Simulation summary

Cs2PNO6 [Pm] was studied in PET-MAD-S 1.6 (machine-learned potential) (remark: doubtful: it relaxed to a cell whose proportions differ from the given one's by over 8%), where its volume per atom equals 21.6 A^3/atom. Within vdW-DF, Pd3Fe [Pmmn] (remark: doubtful: it includes the strain energy of another functional's geometry) is found to have an energy relative to the Pm-3m phase of -0.32 meV per atom. Within GW (G₀W₀@LDA), rock-salt KCl is found to have a calculated minimum direct energy gap of 8.119 eV. In the lab, it shows a band gap of 8.5 eV (rock-salt, approximate). Within PBEsol, ReMnAl2Si2 [P-4m2] (remark: not the ground state) is found to have a volume per atom of 14.9 A^3/atom. Within PBE+U, Na6Li2Ni5O10 [Cm] is found to have a volume per atom of 12.5 A^3/atom. Li4NbCo3O8 [R-3m] was studied in HSE06, where its max. atomic spin moment ms equals 2.831 μB. Al2CS [R3m] was studied in PBE, where its electron band mass equals 0.33 m_0. Cs2AgInCl6 double perovskite was studied in SevenNet-0+D3(BJ) (machine-learned potential), where its ΔEf equals -1.57 eV per atom.